compound	symmetry	case	theory	remark	result
bare Rh(111) surface	-	O atom (bonded to Mo) of intact adsorbed MoOCl4, coverage 1.01 per nm²	RPBE ΔSCF on r2SCAN+rVV10 geometries	not checked against measurements; at best metastable, as a reacted form is lower; a charge-transfer final state, so the main line may lie higher	O 1s BE shift (after adding the work function of the surface without adsorbates, reference: O attached to Mo in MoOCl4 vapor) -3.89 eV
monoclinic HfO2	P21/c	In on Hf's site next to Sn on Hf's site, charge -1, atom: O with 2 Hf at 2.12 to 2.24 Å, 1 Sn at 2.14 Å and 1 In at 2.26 Å, 2.1 Å from the defect	PBEsol ΔSCF on r2SCAN geometries	such values missed their lab check	O 1s XPS chemical shift vs. the equivalent site in the defect-free crystal -0.37 eV; O 1s core-level binding energy shift relative to the average over O sites in the perfect crystal -0.14 eV
all-amorphous Al2O3-on-InGaZn4O7 stack	-	O atom (bonded to 1 H at 0.96 Å and 2 Al at 1.79 to 1.81 Å; bonded to the added H; 4.3 Å into the amorphous Al2O3 from the interface) at an O vacancy with added 2 H (charge +2; 1.4 Å into the amorphous Al2O3 from the interface) in a stack	r2SCAN ΔSCF on HSE06 geometries	atoms' shifts narrowly missed their lab check; one small model of the interface; includes a wider rearrangement of the stack	O 1s BE shift (reference: mean peak position inside the amorphous Al2O3, defect absent) 1.84 eV
all-amorphous Al2O3-on-InGaZnO4 stack	-	O atom (bonded to 3 Al at 1.72 to 1.93 Å; 2.9 Å from the defect's centre; 2.9 Å into the amorphous Al2O3 from the interface) at an O vacancy with 2 N in place of 2 O beside it (charge +3; spin moment 1 μB; 0.5 Å into the amorphous Al2O3 from the interface) in a stack	HSE06 ΔSCF	atoms' shifts narrowly missed their lab check; one small model of the interface; the mean of any spin-split line; includes a wider rearrangement of the stack; an unsure alignment; atoms move off their sites	change in the same atom's O 1s binding energy on introducing the defect 0.41 eV